Calculated properties

- bare monoclinic ZrO2(001), ordered monolayer of the alcohol C12H26O (R-OH → RO* + H*, R = dodecyl, H* on a surface anion), 2.48 molecules per nm², 2 per cell: r²SCAN+rVV10 on rev-vdW-DF2 geometries (remark: not checked against measurements; the surface may rebuild to a lower form; includes a rearrangement of the surface) energy of reaction per attached molecule starting from the unfunctionalised substrate and the gas (negative if downhill) -3.07 eV
- bare (111)-oriented silver surface, ordered monolayer of the thiol C11H24OS (R-SH → RS* + ½ H2, R = 11-hydroxyundecyl), 2-molecule cell, 3.97 molecules/nm²: optB88-vdW on rev-vdW-DF2 geometries (remark: not checked against measurements; without the metal adatoms that real thiolates bind) energy of reaction per attached molecule starting from the unfunctionalised substrate and the gas (negative if downhill) -2.03 eV
- clean hexagonal La2O3(0001), ordered monolayer of the phosphonic acid C10H6F17O3P (R-PO(OH)2 → RPO3H* + H*, R = 1H,1H,2H,2H-perfluorodecyl, H* on a surface anion), 2-molecule cell, 3.74 molecules/nm²: r²SCAN+rVV10 on rev-vdW-DF2 geometries (remark: not checked against measurements; protons moved, so the layer isn't quite the equation's product; includes a rearrangement of the surface) energy of reaction per attached molecule starting from the unfunctionalised substrate and the gas (negative if downhill) -4.62 eV
- bare Al(111), ordered monolayer of the carboxylic acid C12H24O3 (R-COOH → RCOO* + ½ H2, R = 11-hydroxyundecyl), 4.15 molecules per nm², 2 per cell: optB88-vdW on rev-vdW-DF2 geometries (remark: not checked against measurements; a thicker slab binds a little more weakly) energy of reaction per attached molecule starting from the unfunctionalised substrate and the gas (negative if downhill) -3.22 eV
- bare tetragonal SrTiO3(001), TiO2-ended, ordered monolayer of the amine C18H39N (R-NH2 → RNH2*, R = octadecyl), 3-molecule cell, 4.95 molecules/nm²: BEEF-vdW on rev-vdW-DF2 geometries (remark: not checked against measurements) energy of reaction per attached molecule starting from the unfunctionalised substrate and the gas (negative if downhill) -1.86 eV
- bare (111)-oriented platinum surface, ordered monolayer of the alcohol C18H38O (R-OH → RO* + ½ H2, R = octadecyl), 1-molecule cell, 5 molecules/nm²: rev-vdW-DF2 (remark: not checked against measurements) energy of reaction per attached molecule starting from the unfunctionalised substrate and the gas (negative if downhill) -1.02 eV, area-normalized reaction energy with respect to the uncoated substrate and the vapor (negative values favorable) -5.1 eV/nm², bare-surface work function Φ_0 5.99 eV
- bare AlN(10-10), ordered monolayer of the phosphonic acid C11H25O4P (R-PO(OH)2 → RPO3H* + H*, R = 11-hydroxyundecyl, H* on a surface anion), 4.32 molecules per nm², 2 per cell: r²SCAN+rVV10 on rev-vdW-DF2 geometries (remark: not checked against measurements; protons moved, so the layer isn't quite the equation's product; the molecules pull a cation off the surface, and may etch it) energy of reaction per attached molecule starting from the unfunctionalised substrate and the gas (negative if downhill) -6.87 eV